Simulation summary

compound	space group	theory	single-crystal elastic constant C44 [GPa]	Poisson's ratio νH in the Hill approximation	polycrystalline longitudinal sound velocity [km/s]	shear sound speed (polycrystalline) [km/s]	θD from elastic constants [K]
Nb2MnPd9	P4/mmm	PET-OMat-S (machine-learned potential)	94.16	0.304	5.046	2.677	356.9